First-principles data

When ScAlN2 (R-3m) is calculated with DFT-LDA (remark: without LO-TO splitting), the highest zone-center phonon frequency is 699 cm-1.

We ran PET-OMat-S (machine-learned potential) on LaTaSe4 (Cmc2_1) (remark: without LO-TO splitting) and found that its highest zone-center phonon frequency is 235 cm-1.

We ran PET-OMat-S (machine-learned potential) on MoCSi (I4mm) (biaxial ε∥ = -0.8%, (001) plane) (remark: without LO-TO splitting) and found that its highest zone-center phonon frequency is 444 cm-1.

When NaGa4 (I4/mmm) (ε = +1% along [001], all other strain components zero) is calculated with GGA-PBEsol (remark: without LO-TO splitting), the highest zone-center phonon frequency is 240 cm-1.

We ran DFT-LDA on a 2D slab of AlBCO (remark: without LO-TO splitting) and found that its highest zone-center phonon frequency is 1051 cm-1.

When SnGeSi4 (Imm2) (biaxial ε∥ = -2.25%, (001) plane) is calculated with PET-OMat-S (machine-learned potential) (remark: without LO-TO splitting), the highest zone-center phonon frequency is 465 cm-1.

We ran SevenNet-0 (machine-learned potential) on ZrNbCrN3 (Imm2) (remark: without LO-TO splitting) and found that its highest zone-center phonon frequency is 480 cm-1.

We ran SevenNet-0 (machine-learned potential) on Ge3Sn (P-4m2) (remark: without LO-TO splitting) and found that its highest zone-center phonon frequency is 198 cm-1.

We ran GGA-PBE on a 2D slab of tin diselenide (SnSe2) (in-plane strain: +1%, biaxial) (remark: without LO-TO splitting) and found that its highest zone-center phonon frequency is 245 cm-1.

When CoCdCr4O8 (F-43m) is calculated with PET-OMat-S (machine-learned potential) (remark: not the ground state; without LO-TO splitting), the highest zone-center phonon frequency is 687 cm-1.

We ran GGA-PBEsol on TaNbC2 (P4/mmm) (ε = +1.5% along [110], all other strain components zero) (remark: without LO-TO splitting) and found that its highest zone-center phonon frequency is 614 cm-1.

When YAu2Cd (Fm-3m) is calculated with r²SCAN (remark: without LO-TO splitting), the highest zone-center phonon frequency is 153 cm-1.